{"compound": "cubic scandium oxide", "system": "fluorine-for-oxygen substitution complexed with a fluorine-for-oxygen substitution, charge -2, atom: Sc with 4 O at 2.05 to 2.27 Å and 1 F at 2.13 Å, 1.9 Å from the defect", "method": "DFT-r2SCAN", "remark": "leaves out electrons in basins with no nucleus", "ground-state Bader charge of Sc [e]": 1.39, "change in Sc Bader charge relative to the perfect crystal [e]": -0.68}
{"compound": "aluminum nitride (AlN)", "system": "scandium-for-aluminum substitution complexed with a zirconium-for-aluminum substitution, charge +1, atom: Sc with 5 N at 2.02 to 2.80 Å, part of the defect", "method": "DFT-r2SCAN", "ground-state Bader charge of Sc [e]": 1.84}
{"compound": "Ti2CN", "space_group": "I4_1/amd", "system": "vacancy-mediated scandium diffusion, atomically ordered alloy, impurity substituting for titanium and paired with a vacant titanium site", "method": "DFT-r2SCAN", "Bader charge on Sc at the saddle point [e]": 1.74, "magnetic moment of Sc at the transition state [μB]": 0, "relaxation volume at the saddle point [Å^3]": 7.8, "closest Sc-N contact in the saddle-point configuration [Å]": 2.17, "closest Sc-C contact in the saddle-point configuration [Å]": 2.21}
{"compound": "Nb4N3", "space_group": "I4/mmm", "system": "Sc migration by the vacancy mechanism, on Nb's site, paired with a vacancy of Nb", "method": "DFT-r2SCAN", "Bader charge on Sc at the saddle point [e]": 1.64, "magnetic moment of Sc at the transition state [μB]": 0, "relaxation volume at the saddle point [Å^3]": 4.6, "closest Sc-N contact in the saddle-point configuration [Å]": 1.95}
{"compound": "OsAl", "space_group": "Pm-3m", "system": "vacancy-mediated scandium diffusion, Sc substituting for Os together with an Os vacancy as the initial state, whose lowest-energy solute-vacancy complex places Sc on an Al site", "method": "DFT-r2SCAN", "Bader charge on Sc at the saddle point [e]": 1.43, "magnetic moment of Sc at the transition state [μB]": 0, "relaxation volume at the saddle point [Å^3]": 10.6, "closest Sc-Al contact in the saddle-point configuration [Å]": 2.71, "closest Sc-Os contact in the saddle-point configuration [Å]": 2.89}
{"compound": "interstitial Sc in a-SiN:H with 20 at.% H", "system": "q = +3, ensemble mean over amorphous models, lowest-energy site in each", "method": "DFT-r2SCAN", "remark": "the glass is a bond-switching model", "QTAIM charge of Sc [e]": 2.02, "total spin magnetic moment [μB]": 0.0}
{"compound": "one Sc atom on free-standing monolayer 1H-WS2 with a vacancy of one W and three of its S neighbours (cut from the upper face)", "system": "where it lands from above", "method": "r2SCAN+rVV10", "QTAIM charge of Sc [e]": 1.57, "site-projected moment of Sc (Hirshfeld scheme) [μB]": 0.13, "total spin magnetic moment [μB]": 1, "shortest Sc–S distance d_min [Å]": 2.42, "shortest Sc–W distance d_min [Å]": 2.88}